Computed values

| Compound | Space group | System | Functional | Calculated band gap [eV] | experimental value |
|---|---|---|---|---|---|
| zinc-blende CdTe | - | +4.5% strain along [110], no Poisson relaxation | r2SCAN meta-GGA | 0.94 | unstrained CdTe (sphalerite, F-43m): band gap 1.5 eV (at Γ) |
| SrCa<sub>2</sub>As<sub>2</sub> | P-3m1 | (0001)-plane biaxial strain: -2.4% | r²SCANh | 2.52 | - |
| Sr<sub>4</sub>SbCl<sub>5</sub> | Immm | - | evGW@r²SCAN | 3.26 | - |
| HfTaW | Imma | - | HSE06 hybrid DFT | 0.00 | - |